Calculated properties

crystal  space group  system  theory  remark  isotropic hyperfine parameter a for ²⁷Al [MHz]  ²⁷Al anisotropic hyperfine constant b (A∥ = a + 2b) [MHz]
alpha-Al2O3  R-3c, no. 167  Ca–vacancy defect pair (CaAl–VAl), charge -3, spin 1/2, about C1 symmetry, nucleus: Al with 6 O at 1.79 to 1.99 Å, 1.79 Å from the atom with the most spin  r²SCAN on HSE06 geometries  the isotropic part lacks core polarization  -18.8  1.30
wurtzite AlN  P63mc  Re on Al's site, charge -1, spin 5/2, about C3v symmetry, nucleus: Al with 4 N at 1.85 to 1.90 Å, 3.02 Å from the atom with the most spin, mean of 9 alike  DD-PBE0 on HSE06 geometries  the isotropic part lacks core polarization  3.23  -0.43